* tetragonal K$_2$NbO$_3$F in I4mm, no. 107, (105) slab: DFT-r2SCAN E$_{surf}$ 0.6 J/m2
* cubic Cd$_3$BeO$_4$ in P$\bar{4}$3n, no. 218: DFT-r2SCAN E$_f$ -1.5 eV/atom
* monoclinic Y$_{23}$CuAl$_8$O$_{48}$ in Pm, no. 6: DFT-r2SCAN atomic volume 13 Å³ per atom
* triclinic TlCaPb$_2$SnV$_3$O$_{12}$ in P$\bar{1}$, no. 2: DFT-HSE06 computed minimum direct energy gap 3.46 eV, theoretical density 5.45 g/cm3, energy above the convex hull of competing phases 37 meV per atom
* tetragonal Mg$_5$Mo$_6$O$_{15}$ in I$\bar{4}$m2, no. 119: DFT-HSE06 computed bandgap 0.6 eV
* rhombohedral KNaBa$_7$Al$_{12}$O$_{24}$Te in R3m, no. 160: DFT-r2SCAN r2SCAN high-frequency relative permittivity 3.67
* monoclinic CsSc$_{10}$Hf$_4$S$_{24}$ in P2/m, no. 10: r2SCAN+rVV10 modulus of elasticity in shear 15 GPa, Young's modulus E 37 GPa
* In3GaSb4 in P-43m, Hf on In's site: a hydrogen-like model (on r2SCAN+rVV10's band mass) (remark: a hydrogen-like estimate) HSE06 depth of the defect's deepest level from the nearer band edge 0.00 eV, HSE06 hafnium donor ionization energy 0.00 eV
* CuPt-ordered GaAs$_{0.5}$P$_{0.5}$, (11$\bar{2}$0) slab: DFT-r2SCAN ionization energy 5.3 eV
* LiMg7AlV6O15 in P1, neutral V vacancy: r2SCAN+U net moment change per monovacancy (ΔM$_{vac}$) 1 μB
* hexagonal YCu$_2$Al$_3$ in P6/mmm, no. 191: DFT-r2SCAN signed spin polarisation of the current (majority +, minority −) 0.00 %, lowest plasma frequency ω$_p$ along any direction 4.27 eV, free-carrier plasma frequency along the direction where it is highest 4.77 eV, bulk resistivity times mean free path, ρ$_{0λ}$ 17.9 10⁻¹⁶ Ω m², resistivity × electron MFP, best axis 16.4 10⁻¹⁶ Ω m², product of bulk resistivity and mean free path along the least favourable axis 22.2 10⁻¹⁶ Ω m²
* Ba3PtZrSe3S3 in Cc: DFT-r2SCAN theoretical density 5.48 g/cm3, energy above the convex hull of competing phases 67 meV per atom, cohesive energy (E$_{coh}$) 4.95 eV/atom
* calcium carbide-II in C2/c, no. 15: HSE06 with spin-orbit coupling where it matters, at 300 K n-type DOS effective mass m$_d$* at the HSE06 level 0.56 m_0
* monoclinic NbAs$_2$ (niobium diarsenide) in C2/m, no. 12, (20$\bar{1}$) slab: DFT-r2SCAN work function φ 5.0 eV
* VFe7Co4 in Immm: DFT-r2SCAN maximum on-site magnetic moment 3.02 μB, saturation magnetization 2.07 T, abs((N_↑ − N_↓)/(N_↑ + N_↓)) at E$_F$ 31 %
* monoclinic MgZn$_2$O$_3$ in Cc, no. 9: DFT-HSE06 atomic volume 12 Å³ per atom